copper dialuminide (CuAl$_2$) (space group I4/mcm), random distribution of Cu on the Al sublattice, 11.9 per 100 lattice sites, or 18% of the Al sites / PBEsol (remark: the lattice partly rebuilt itself on relaxing; a cell changed shape, which a film might not allow) / d$_{min}$(Cu–Cu): 2.28 Å / d$_{min}$(Cu–Al): 2.36 Å / d$_{min}$(Al–Al): 2.57 Å